Task: estimate the HSE06 hybrid DFT result for MgSc3S [Pm-3m].
Answer: formation energy -0.8 eV/atom